Formula & Space group & Case & Theory & Remark & Result \\
\hline
Sr$_{3}$In$_{4}$O$_{9}$ & #146 & - & TASK & doubtful & hole conductivity effective mass (directional harmonic mean) 1.958 m_0 \\
Zr$_{2}$Sn$_{3}$S$_{10}$ & #164 & - & rVV10 & without LO-TO splitting & highest Γ-point phonon frequency 334 cm⁻¹ \\
HfZr$_{3}$STe$_{7}$ & #156 & - & r2SCAN+rVV10 & - & softest optical mode frequency at q = 0 (negative if unstable) 15.04 cm⁻¹ \\
BaTiN₂ & I4̄2d & - & optB86b-vdW & - & calculated energy gap 1.84 eV \\
Y$_{4}$S$_{3}$O$_{4}$ & #38 & - & optB88-vdW & - & effective mass of electrons 0.37 m_0 \\
SrLaAuSTe$_{2}$ & #63 & - & DFT (PBEsol) & - & mean atomic volume 27.9 Å3/atom \\
chalcopyrite magnesium silicon arsenide & - & - & DFT (PBEsol) & without LO-TO splitting & highest Γ-point phonon frequency 389 cm⁻¹ \\
InBiO4 & P2/c & - & r2SCAN meta-GGA & - & softest optical mode frequency at q = 0 (negative if unstable) 105.4 cm⁻¹ \\
ScBiS$_{2}$ & #15 & ε_[010] = -2.4%, uniaxial & r2SCAN meta-GGA & - & mean atomic volume 24.5 Å3/atom \\
Ti$_{6}$CSb & #148 & - & DFT (PBEsol) & - & mean atomic volume 15.8 Å3/atom \\
Ca$_{2}$AuAg & #123 & - & HSE12s & - & calculated energy gap 0.00 eV \\
ZrPd & #129 & - & PET-OMat-S (machine-learned potential) & - & incompressibility 111 GPa \\
Ba2ZnH6 & P-3m1 & +1.2% biaxial strain in the (0001) plane & r2SCAN meta-GGA & - & softest optical mode frequency at q = 0 (negative if unstable) 96.46 cm⁻¹; relative permittivity ε$_{r}$ (electronic contribution, averaged over directions) 5.208; n$_{avg}$ (long-wavelength limit, mean over directions) 2.282; n$_{e}$ − n$_{o}$ -0.085 \\
Ba6Se3TeS2 & C2/m & -3% biaxial strain in the (001) plane, other dimensions held & B3LYP & - & calculated direct gap E$_{g}$,dir 2.943 eV \\
FrCsAgInCl$_{6}$ & #216 & - & DFT (PBEsol) & - & mean atomic volume 28.2 Å3/atom \\
LiScPtSn & F-43m & - & DFT (PBEsol) & - & incompressibility 117 GPa \\
V$_{3}$Cu & #65 & - & DFT (PBEsol) & - & polycrystalline transverse sound velocity 2.845 km/s; elastic-constant Debye temperature T$_{D}$ 410.9 K \\
Cs2ThI6 & P-3m1 & - & DFT (PBEsol) & - & heat of formation -1.62 eV/atom \\
ZrRhPdAu & Pmmm & - & HSE06 hybrid DFT & - & elastic-constant Debye temperature T$_{D}$ 351.1 K \\
OsGe & #198 & - & HSE06 hybrid DFT & - & softest optical mode frequency at q = 0 (negative if unstable) 108.7 cm⁻¹ \\
Hf$_{2}$TaC$_{3}$ & #139 & - & WC & doubtful: it includes the strain energy of another functional's geometry & heat of formation -0.93 eV/atom \\
TiNbPt$_{6}$ & #123 & - & r2SCAN meta-GGA & - & phonon-limited basal-plane resistivity at 300 K 45.58 micro-ohm cm; e-ph resistivity at 300 K (I ∥ c) 62.60 micro-ohm cm; dimensionless electron–phonon coupling λ$_{el}$-ph 0.489; electron mean free path at 300 K 3.781 nm \\
arsenopyrite-type iridium dinitride & - & ε_[010] = -2.4%, uniaxial & DFT (PBEsol) & without LO-TO splitting & highest Γ-point phonon frequency 898 cm⁻¹ \\
CsNaPH & P3m1 & at 2 GPa & SG4 & - & static dielectric constant ε$_{0}$ 9.4 \\